Computed values

Formula, Case, Method, Remark, "lg(k_upper / s⁻¹) at 300 °C, 100 Pa of N₂"
the gas-phase reaction Al(CH3CH(CH2)CH3)2(N(CH3)2) → Al(CH3CH(CH2)CH3)(N(CH3)2) + CH3CH(CH2)CH3, -, a collision-limit estimate on ωB97M(2)//PBE0-D3(BJ) with Lindemann falloff, not checked against measurements, -10.2
gas-phase reaction Co(acac)2 → Co(CH3C(O)CHCO)(acac) + CH3, acac: acetylacetonate, a collision-limit estimate on PBE0-D3(BJ) with Lindemann falloff, not checked against measurements; a ground state's spin is unsure, -11.9
gas-phase reaction Rh(MeCp)(chd) → Rh(MeCp) + chd, "chd: 1,3-cyclohexadiene", a collision-limit estimate on ωB97M-V//PBE0-D3(BJ) with Lindemann falloff, "not checked against measurements; unsure, as CCSD(T) disagrees; the products need a change of spin", -7.5
gas-phase reaction AlH2(EtCp) → AlH2(CH3) + cyclo[C(CH2)CHCHCHCH], -, transition-state theory on ωB97M-V//PBE0-D3(BJ) with Lindemann falloff, "this method missed its lab check on main-group rates; a bond opens before this saddle, over an unknown barrier", -6.7
gas-phase reaction MoI3 → MoI2 + I, -, a collision-limit estimate on PBE0-D3(BJ) with Lindemann falloff, not checked against measurements, -9.8
gas-phase reaction Al(N(CH3)2)Br2 → AlBr2 + N(CH3)2, -, a collision-limit estimate on ωB97M-V//PBE0-D3(BJ) with Lindemann falloff, not checked against measurements, -15.4
gas-phase reaction SiCl3CH3 → SiCl2CH3 + Cl, -, a collision-limit estimate on r2SCAN-D4//PBE0-D3(BJ) with Lindemann falloff, not checked against measurements, -23.8
gas-phase reaction Al(N(CH3)2)2(iPr-amd) → Al(N(CH3)2)2 + iPr-amd, "iPr-amd: N,N'-diisopropylacetamidinate", a collision-limit estimate on r2SCAN-D4//PBE0-D3(BJ) with Lindemann falloff, not checked against measurements, -21.8
gas-phase reaction CH2F2 → CHF2 + H, -, a collision-limit estimate on PBE0-D3(BJ) with Lindemann falloff, not checked against measurements, -23.2
gas-phase reaction Zr(N(CH3)2)3Cp → Zr(N(CH3)2)2Cp + N(CH3)2, -, a collision-limit estimate on ωB97M-V//PBE0-D3(BJ) with Lindemann falloff, not checked against measurements, -11.4
gas-phase reaction AlFI2 → AlFI + I, -, a collision-limit estimate on ωB97M-V//PBE0-D3(BJ) with Lindemann falloff, not checked against measurements, -16.2
the gas-phase reaction Al(N(CH3)2)2Cp → Al(N(CH3)2)Cp + N(CH3)2, -, a collision-limit estimate on PBE0-D3(BJ) with Lindemann falloff, not checked against measurements, -10.2